First-principles data

BeZnSe2 (space group R3m), under uniaxial strain of +3% in the [0001] direction, other dimensions fixed
functional: MACE-MPA-0 (machine-learned potential)
elastic strain energy: 7.332 meV per atom
σ_uniaxial (tensile > 0): 3.708 GPa